Calculated properties

Formula; Symmetry; Functional; √⟨u_a²⟩ of Ga at 298 K [Å]; b-axis RMS displacement of Ga at 298 K [Å]; √⟨u_c²⟩ of Ga at 298 K [Å]; √⟨u_a²⟩ of O at 298 K [Å]; b-axis RMS displacement of O at 298 K [Å]; √⟨u_c²⟩ of O at 298 K [Å]
Ca2BiGaO6; P21/c; r²SCAN; 0.065; 0.063; 0.062; 0.083; 0.083; 0.085